Calculated properties

crystal  symmetry  system  method  density of states N(E) averaged over approximately EF ± 0.2 eV [states/eV per atom]
ordered Ta0.5Nb0.5C  C2/m, No. 12  keeping the TaNbN2 lattice  PBE  0.340